{"formula": "hydroxylated α-Al2O3(0001), with 15.3 bridging OH per nm²", "case": "reaction O-H* + CoCp(CO)2 → O-Co(CO)2* + CpH (first ligand exchange), 1.37 nm² cell", "xc": "RPBE//r²SCAN+rVV10", "remark": "not checked against measurements; includes a rearrangement after desorption; other bonds change too", "desorption energy of the gaseous product [eV]": -2.03}
{"formula": "A-La2O3", "case": "pair made of a Sr substitutional on La and a F substitutional on O, charge +1, spin 1/2, on the O site with 6 La at a mean 2.73 Å, about C1 symmetry, nucleus: La with 7 O at 2.31 to 2.83 Å, 2.83 Å from the atom with the most spin", "xc": "PBEsol on HSE06 geometries", "remark": "a lower, rearranged state exists", "spin density integrated over the atom's Voronoi cell [electrons]": -0.003}
{"formula": "clean CoSi2(111) surface with Si–Co–Si trilayer termination", "case": "C atom (bonded to 3 H and N; C-N 1.49 Å; one of 5 alike) of intact adsorbed Al(NMe2)3, adsorption density 0.91 nm⁻²", "xc": "r²SCAN ΔSCF on r²SCAN+rVV10 geometries", "remark": "its lab check passed, but had no case like this", "BE(C 1s) relative to the Fermi edge with single-line experimental calibration [eV]": 285.43}
{"formula": "α-quartz SiO2(10-10) with 7.6 vicinal silanols per nm²", "case": "etch step (*O)3Si(OH) + HF(g) + HF(g) → (*O)3SiF + HF(g) + H2O(g) (HF replacing OH, with a second HF as the proton's relay), 1.31 nm² cell", "xc": "HSE06-D3(BJ)//r²SCAN+rVV10 with a ωB97M-V cluster correction", "remark": "r2SCAN+rVV10 missed its lab check on barriers", "relative TS energy (separated reactants = 0) [eV]": -0.02}
{"formula": "tetragonal SrTiO3", "sg": "I4/mcm", "case": "Os on Ti's site, net spin 2 μB at charge +2 and 3 μB at charge +1", "xc": "HSE06", "remark": "depends on the cell's size; may include a distortion of the host itself", "transition level ε(+1/+2) measured from the VBM [eV]": 1.29, "transition level ε(+1/+2) measured down from the CBM [eV]": 2.06}
{"formula": "zinc blende SiGe", "sg": "F-43m, No. 216", "case": "pair made of a Si vacancy and a Sn substitutional on Ge, chemically ordered alloy, most stable configuration at every charge state", "xc": "DD-r²SCAN", "remark": "the spin is unsure; not checked against measurements", "transition level ε(-1/0) measured from the VBM [eV]": 0.46, "dε(0/-1)/dP, referenced to the VBM [meV/GPa]": -10, "pressure coefficient of the energy separation from the (0/-1) level up to the CBM [meV/GPa]": -7}
{"formula": "amorphous phase of In-Ga-Zn-O with 1:3:6 cation stoichiometry", "case": "Zn atom (bonded to 4 O; 3.68 Å from the defect) at an O vacancy (charge +2; the missing O was bonded to 1 Ga and 2 Zn; nearest metals Zn at 1.8 Å, Ga at 2.4 Å, Zn at 2.5 Å, Zn at 2.7 Å and Ga at 2.8 Å)", "xc": "r²SCAN", "remark": "such values missed their lab check; a learned potential made the glass; includes a lasting rearrangement of the glass", "⁶⁷Zn quadrupole coupling constant (C_Q) [MHz]": 21.7, "quadrupolar asymmetry": 0.57}
{"formula": "C/Ag(100) (single adatom)", "xc": "transition-state theory on PBEsol", "remark": "the same calculation in r2SCAN+rVV10 missed its lab check on barriers; the saddle lies beneath the surface; the prefactor is assumed, and may be tenfold off", "site-to-site jump frequency per path along the easiest direction at 25 °C [s⁻¹]": 8.7e-05, "site-to-site jump frequency per path along the easiest direction at 100 °C [s⁻¹]": 0.27, "site-to-site jump frequency per path along the easiest direction at 250 °C [s⁻¹]": 2700, "site-to-site jump frequency per path along the easiest direction at 400 °C [s⁻¹]": 480000}